Calculated properties

Task: estimate the r2SCAN result for 4H-Ge (+1% [0001] uniaxial strain).
Answer: strain energy per atom 0.989 meV atom⁻¹ and uniaxial stress (+ tensile, − compressive) 1.581 GPa

Task: estimate the GFN1-xTB (tight binding) result for PbTi3O7 in P21/m (-1% uniaxial strain along [100]).
Answer: strain energy per atom 0.539 meV atom⁻¹ and uniaxial stress (+ tensile, − compressive) -1.641 GPa

Task: estimate the rev-vdW-DF2 result for ordered Ti0.25Zr0.75SSe in P3m1 (ε = +1% along [1-100], all other strain components zero).
Answer: strain energy per atom 0.776 meV atom⁻¹ and uniaxial stress (+ tensile, − compressive) 1.215 GPa

Q: What does r2SCAN+D3(BJ) give for Hf2Zr2Se7Te in Pm (+1.5% uniaxial strain along [100], other dimensions held)?
A: The strain energy per atom is 1.975 meV atom⁻¹ and the uniaxial stress (+ tensile, − compressive) is 1.667 GPa.

Q: What does PET-OMat-S (machine-learned potential) give for Ti2ZnGa in P4/mmm ((001)-plane biaxial strain: +3.6%, cell clamped out of plane)?
A: The strain energy per atom is 26.39 meV atom⁻¹ and the half-trace of the in-plane stress tensor (compression negative) is 7.091 GPa.

Q: What does PBEsol give for PtNi7 in P-6m2 (+1.2% biaxial strain in the (0001) plane) (remark: doubtful)?
A: The strain energy per atom is 4.240 meV atom⁻¹.

Q: What does r2SCAN give for Ge4Si7C in P3m1 (+1.5% biaxial strain in the (0001) plane)?
A: The strain energy per atom is 5.685 meV atom⁻¹ and the half-trace of the in-plane stress tensor (compression negative) is 3.066 GPa.

Q: What does PBEsol give for C13H11Br2N2Sb in Cm (under biaxial strain of +1.6% in the (001) plane)?
A: The strain energy per atom is 0.191 meV atom⁻¹ and the half-trace of the in-plane stress tensor (compression negative) is 0.114 GPa.

Task: estimate the r2SCAN result for ZnSnP14 in Pnma (+3% uniaxial strain along [010], other dimensions held).
Answer: strain energy per atom 10.05 meV atom⁻¹ and uniaxial stress (+ tensile, − compressive) 4.901 GPa

Q: What does EAM (force field) give for Au3Mg in I4/mmm (+2% [001] uniaxial strain)?
A: The strain energy per atom is 0.897 meV atom⁻¹ and the uniaxial stress (+ tensile, − compressive) is 0.858 GPa.

Q: What does MEAM (force field) give for D024 TiPt3 in P63/mmc (+1% biaxial strain in the (10-10) plane)?
A: The strain energy per atom is 3.369 meV atom⁻¹ and the half-trace of the in-plane stress tensor (compression negative) is 3.457 GPa.

Q: What does r2SCAN+rVV10 give for ZrSnPt2Se8 in P1 (under biaxial strain of -2% in the (001) plane)?
A: The strain energy per atom is 5.734 meV atom⁻¹ and the half-trace of the in-plane stress tensor (compression negative) is -1.910 GPa.

Task: estimate the SevenNet-0 (machine-learned potential) result for CuMnO2 in P-1 (under biaxial strain of -1% in the (001) plane).
Answer: strain energy per atom 1.105 meV atom⁻¹ and half-trace of the in-plane stress tensor (compression negative) -1.492 GPa

Q: What does PET-OMat-S (machine-learned potential) give for Fe2NiB in I-4 (+4.5% uniaxial strain along [100], other dimensions held)?
A: The strain energy per atom is 14.73 meV atom⁻¹ and the uniaxial stress (+ tensile, − compressive) is 10.61 GPa.

Q: What does r2SCAN give for Cs2ScI5 in P4/mmm (+1.5% [001] uniaxial strain)?
A: The strain energy per atom is 0.961 meV atom⁻¹ and the uniaxial stress (+ tensile, − compressive) is 0.423 GPa.

Q: What does LDA give for ordered Ba0.75Sr0.25Mg in P4/mmm (+1.5% [001] uniaxial strain) (remark: doubtful)?
A: The strain energy per atom is 0.372 meV atom⁻¹.

Q: What does r2SCAN give for HfSiSe in P4/nmm (under biaxial strain of +1% in the (100) plane)?
A: The strain energy per atom is 1.941 meV atom⁻¹ and the half-trace of the in-plane stress tensor (compression negative) is 1.726 GPa.

Q: What does r2SCAN give for Cd3HgSe4 in Pm (-3.6% biaxial strain in the (100) plane, other dimensions held) (remark: doubtful)?
A: The strain energy per atom is 30.69 meV atom⁻¹.

Q: What does PBEsol give for ordered MnAl1.5Ga1.5 in C222 ((001)-plane biaxial strain: +2.4%, cell clamped out of plane) (remark: doubtful)?
A: The strain energy per atom is 12.62 meV atom⁻¹.

Task: estimate the PBEsol result for a two-dimensional crystal of ordered Hf0.25Zr0.25Ti0.5Se2 (-0.5% in-plane uniaxial strain perpendicular to the shortest lattice vector).
Answer: strain energy per atom 0.291 meV atom⁻¹ and uniaxial stress as force per unit width (positive for tension) -0.357 N/m

Task: estimate the PET-MAD-S 1.6 (machine-learned potential) result for Mg3SnSe2Te2 in R3m (under biaxial strain of -2.4% in the (11-20) plane).
Answer: strain energy per atom 9.629 meV atom⁻¹ and half-trace of the in-plane stress tensor (compression negative) -2.640 GPa

Q: What does SevenNet-0 (machine-learned potential) give for Mn3B4 in Immm (+1% biaxial strain in the (010) plane)?
A: The strain energy per atom is 1.627 meV atom⁻¹ and the half-trace of the in-plane stress tensor (compression negative) is 3.231 GPa.

Q: What does SevenNet-l3i5 (machine-learned potential) give for Ni3AuCu2Sn2 in Amm2 (+3% [001] uniaxial strain)?
A: The strain energy per atom is 2.871 meV atom⁻¹ and the uniaxial stress (+ tensile, − compressive) is 2.101 GPa.

Q: What does r2SCAN+rVV10 give for alpha-CF4 in C2/c (+1% biaxial strain in the (001) plane)?
A: The strain energy per atom is 0.158 meV atom⁻¹ and the half-trace of the in-plane stress tensor (compression negative) is 0.200 GPa.